First-principles data

| formula | space group | system | lab value | method | result |
|---|---|---|---|---|---|
| L12 AgAu3 | Pm-3m | - | - | r²SCAN | lowest optical phonon frequency at Γ (imaginary shown as negative) 82.51 cm^-1 |
| IrMoO5 | Amm2 | - | - | MACE-MPA-0 (machine-learned potential) | lowest optical phonon frequency at Γ (imaginary shown as negative) 38.25 cm^-1 |
| ordered TaAs0.5P0.5 | P-6m2, #187 | - | - | GGA-PBE | lowest optical phonon frequency at Γ (imaginary shown as negative) 149.7 cm^-1 |
| Si5Ge3 | P-43m | at 0.5 GPa | - | PET-MAD-S 1.6 (machine-learned potential) | lowest optical phonon frequency at Γ (imaginary shown as negative) 110.6 cm^-1 |
| 4H-GeC | P63mc | +2% biaxial strain in the (0001) plane | - | LDA | lowest optical phonon frequency at Γ (imaginary shown as negative) 123.7 cm^-1 |
| Al4 C5 Hf1 Zr1 | R3m, #160 | - | - | MACE-MPA-0 (machine-learned potential) | lowest optical phonon frequency at Γ (imaginary shown as negative) 90.22 cm^-1 |
| Cl1 Na1 Si1 Sr2 | P4mm, #99 | - | - | PET-MAD-S 1.6 (machine-learned potential) | lowest optical phonon frequency at Γ (imaginary shown as negative) 46.64 cm^-1 |
| titanium mononitride | - | under uniaxial strain of -3% in the [001] direction | - | GFN1-xTB (tight binding) | lowest optical phonon frequency at Γ (imaginary shown as negative) 255.8 cm^-1 |
| Hg1 Mo1 Ta2 | Fm-3m, #225 | - | - | LDA | lowest optical phonon frequency at Γ (imaginary shown as negative) 117.0 cm^-1 |
| L12 NbCo3 | Pm-3m | - | - | GGA-PBE | lowest optical phonon frequency at Γ (imaginary shown as negative) 184.0 cm^-1 |
| sodium metastannate | Cmcm, #63 | - | - | MACE-MPA-0 (machine-learned potential) | lowest optical phonon frequency at Γ (imaginary shown as negative) 96.15 cm^-1 |
| calcium difluoride | Fm-3m, #225 | - | - | r²SCAN | lowest optical phonon frequency at Γ (imaginary shown as negative) 272.7 cm^-1 |
| Al4 Co1 Rh1 | P4/mmm, #123 | - | - | GGA-PBEsol | lowest optical phonon frequency at Γ (imaginary shown as negative) 150.3 cm^-1 |
| HfW3C4 | P-43m | - | - | PET-OMAD-S (machine-learned potential) | lowest optical phonon frequency at Γ (imaginary shown as negative) 84.23 cm^-1 |
| Co1 Ir2 Ru1 | C2/m, #12 | - | - | MACE-MPA-0 (machine-learned potential) | lowest optical phonon frequency at Γ (imaginary shown as negative) 106.2 cm^-1 |
| Ge1 Ir3 Ni1 Si3 | Pm, #6 | - | - | SevenNet-l3i5 (machine-learned potential) | lowest optical phonon frequency at Γ (imaginary shown as negative) 71.09 cm^-1 |
| Al2 Ti1 | Cmmm, #65 | +2.25% [001] uniaxial strain, lateral dimensions fixed | - | GGA-PBE | lowest optical phonon frequency at Γ (imaginary shown as negative) 215.0 cm^-1 |
| Mg2Pb | Fm-3m | +1% uniaxial strain along [110] | - | GGA-PBEsol | lowest optical phonon frequency at Γ (imaginary shown as negative) 169.2 cm^-1 |
| N8 Si3 Zr3 | R3, #146 | - | - | MACE-MPA-0+D3(BJ) (machine-learned potential) | lowest optical phonon frequency at Γ (imaginary shown as negative) 123.3 cm^-1 |
| rock-salt silver(I) chloride | Fm-3m, #225 | (001)-plane biaxial strain: +2%, cell clamped out of plane | unstrained AgCl (Fm-3m): electronic permittivity 3.97 (low temperature); unstrained AgCl (cubic, Fm-3m): refractive index 2.071 (293 K) | LDA | lowest optical phonon frequency at Γ (imaginary shown as negative) 102.5 cm^-1; average high-frequency dielectric constant 5.629; polarization-averaged long-wavelength refractive index 2.373 |
| tungsten monophosphide | P-6m2, #187 | ε_biax = -3% in the (0001) plane | - | PET-OMat-S (machine-learned potential) | lowest optical phonon frequency at Γ (imaginary shown as negative) 375.3 cm^-1 |
| 1T-hafnium disulphide | - | applied [1-100]–[0001] shear of +2.25% | unstrained HfS2 (CdI2 type, P-3m1): electronic permittivity 6.2 (in the basal plane, 298 K, infrared reflectance); unstrained HfS2 (P-3m1): refractive index 2.49 | PBE+D3(BJ) | lowest optical phonon frequency at Γ (imaginary shown as negative) 150.9 cm^-1; average high-frequency dielectric constant 9.038; polarization-averaged long-wavelength refractive index 3.006 |
| Ca1 N2 Zn2 | P-3m1, #164 | - | - | PET-OMAD-S (machine-learned potential) | lowest optical phonon frequency at Γ (imaginary shown as negative) 151.9 cm^-1 |
| cerium hexaboride | Pm-3m, #221 | - | - | PET-OMat-S (machine-learned potential) | lowest optical phonon frequency at Γ (imaginary shown as negative) 141.9 cm^-1 |
| Au1 Ni2 Sn1 | P4/mmm, #123 | - | - | PET-OMat-S (machine-learned potential) | lowest optical phonon frequency at Γ (imaginary shown as negative) 64.15 cm^-1 |
| L12 LaPb3 | - | - | - | GGA-PBE | lowest optical phonon frequency at Γ (imaginary shown as negative) 55.36 cm^-1 |
| sphalerite-type cadmium(II) selenide | - | ε_biax = +1.5% in the (111) plane | - | PET-OMat-S (machine-learned potential) | lowest optical phonon frequency at Γ (imaginary shown as negative) 148.6 cm^-1 |
| CuO | P42/mmc | - | - | GGA-PBE | lowest optical phonon frequency at Γ (imaginary shown as negative) 175.8 cm^-1 |
| Se5 Ta1 V1 | I4mm, #107 | - | - | PET-OMAD-S (machine-learned potential) | lowest optical phonon frequency at Γ (imaginary shown as negative) -25.70 cm^-1 |
| hcp cobalt metal | P6_3/mmc, #194 | - | - | r²SCAN | lowest optical phonon frequency at Γ (imaginary shown as negative) -286.6 cm^-1 |
| TiSiC2 | R3m | +1% biaxial strain in the (0001) plane | - | GGA-PBEsol | lowest optical phonon frequency at Γ (imaginary shown as negative) 170.2 cm^-1; average high-frequency dielectric constant 13.18; polarization-averaged long-wavelength refractive index 3.630 |
| MnCoNi6 | P4/mmm | - | - | SevenNet-l3i5 (machine-learned potential) | lowest optical phonon frequency at Γ (imaginary shown as negative) 144.5 cm^-1 |